Computed values

## anatase TiO2 with 2 Ga for Ti and 1 O vacancy in 12 formula units, lowest arrangement found, stress-free, space group C2/m, the ideal anatase cell's axes a ≤ b
PBEsol on r2SCAN+rVV10 geometries results
remark: this method missed its lab check
aa component of the electronic dielectric tensor: 6.08
electronic dielectric constant ε_∞ along b: 5.67
electronic (ion-clamped) permittivity along c: 5.73

## clean Mo(110), reaction MoO2Cl2 → MoO2Cl* + Cl* at a full inhibitor layer of methanethiol (bound by MeSH → CH3S* + ½ H2; 7.8 per nm²), less one molecule per cell,, 1.54 nm² cell, gas at 10 Pa
transition-state theory on rev-vdW-DF2//r2SCAN+rVV10 results
remark: not checked against measurements; with estimated vibrations
log10 of the forward rate constant from the adsorbed state (s⁻¹) at 400 °C: -1.0

## gas-phase dissociative ionization e⁻ + PCl2(OtBu) → PCl(OtBu) + Cl⁺ + 2 e⁻
PBE0-D3(BJ)//ωB97X-D3(BJ) results
remark: not checked against measurements
thermodynamic energy threshold E_thr at 0 K: 16.41 eV

## Al on the Hf site of an amorphous HfO2 film stacked between Pt(111) electrodes, 3.1 Å from the electrode's outer plane at interface 1, in the amorphous HfO2, at a site bonded to 6 O, 9.9×10¹³ per cm²
HSE results
remark: one site in one model; run without spin
electrons donated by the defect to the electrode (Bader): -0.43
net atomic charge of Al from Bader analysis: 2.59 e

## F⁻-induced Si–Si bond scission in the silicon model cluster Si(OH)3–SiH3 in water, no further explicit waters, etchant at 1 mol/L, associative path
DLPNO-CCSD(T)/CBS//B3LYP-D4 plus ωB97M-V/SMD solvation results
remark: this method missed its lab check; with so few waters the separated reactants lie too high, so the etchant seems too reactive
Gibbs free energy change from the separated reactants to the product complex at 25 °C: -147.2 kJ/mol

## a-InGaZnO4 at a low density of 5.53 g/cm³, Ga atom (bonded to 5 O; 3.76 Å from the defect) at an O vacancy (charge +2; the missing O was bonded to 2 Ga and 1 Zn; nearest metals Ga at 1.8 Å, Zn at 2.0 Å, Ga at 2.1 Å, Ga at 3.3 Å and Ga at 3.7 Å)
r²SCAN results
remark: such values missed their lab check; a learned potential made the glass
quadrupole interaction constant C_Q of the ⁷¹Ga nucleus: 17.7 MHz
quadrupole asymmetry parameter η: 0.29

## missing aluminum atom on the C2/m CuAl(001) surface terminated by a mixed aluminum–copper layer, ideal cut, lowest-energy termination, cell with β = 125°
r²SCAN results
remark: not checked against measurements; its lowest form is Cu vacancy plus Cu on Al's site
Vineyard attempt frequency along [0-10]: 29 THz
magnitude of the imaginary frequency at the saddle point, along [0-10]: 1.6 THz

## LaOs2 [P63/mmc, no. 194], r2SCAN structure
HSE06 + Boltzmann transport with a constant mean free path results
remark: the same calculation in r2SCAN missed its lab check
1/(e·abs(mean R_H)) at 295 K: 12.3 ×10²² cm⁻³
Hall mobility at 295 K normalized to a 1 nm mean free path: 0.367 cm²/Vs

## β-gallium oxide [C2/m, no. 12], nearest-neighbor C_O–Cl_O pair, charge +1, on the O site with 3 Ga at 1.84 to 1.94 Å, atom: Cl with 3 Ga at 2.27 to 2.42 Å and 5 O at 2.84 to 2.92 Å, part of the defect
HSE06 ΔSCF on r2SCAN geometries results
remark: such values missed their lab check, which had only other elements
Cl 2p binding energy minus that of chlorine substituting for oxygen in charge state +1: -0.11 eV

## m-phase Hf0.5Zr0.5O2 (P21/c) with a silicon content of 6.25% of all cations, clamped to the polar phase's (001) plane at 0% biaxial strain, in its own lowest orientation, one quasi-random Hf15Zr15Si2O64 cell
r²SCAN results
remark: not checked against measurements; the monoclinic phase is strongly distorted
shortest pseudocubic lattice parameter: 5.034 Å
intermediate edge length of the pseudocubic cell: 5.185 Å
longest pseudocubic lattice constant: 5.320 Å

## amorphous indium gallium zinc oxide with an atomic ratio of In:Ga:Zn = 3:1:2, In atom (bonded to 5 O; 3.54 Å from the defect) at interstitial H (charge -1; as H on metal; nearest metals Ga at 1.6 Å, In at 2.2 Å, Zn at 3.2 Å, Zn at 3.3 Å and Zn at 3.3 Å)
r²SCAN results
remark: such values missed their lab check, which had only other elements; a learned potential made the glass; usually not the lowest form at this charge; the sign means little, as η is near 1
¹¹⁵In quadrupole coupling C_Q (eQV_zz/h): 197 MHz
quadrupole asymmetry parameter η: 0.99

## S substituting for Al at the coincidence interface of NiAl(110) with O-terminated α-quartz SiO2(0001), one solute atom per 1.74 nm², matched at 15:8 surface cells, rotated by 30°, SiO2 strained by 2.9% and 0.8%
GGA-PBEsol results
remark: the same calculation in r2SCAN missed its lab check; an idealized interface, with no sites tried inside the SiO2; the partner has distorted; a lower, rearranged form isn't counted; the conductor would break within itself first; the fracture surfaces are metastable; the bare oxygen-rich face may have a lower form
solute-induced change in the work of separation per solute atom in the Rice-Wang model, solute on the NiAl side after fracture (negative = embrittling): -2.38 eV